Computed values

Within DFT (PBEsol), Mg4RhAg (P4/mmm) (remark: without LO-TO splitting) is found to have a highest phonon wavenumber at q = 0 (without LO–TO splitting) of 338 cm-1.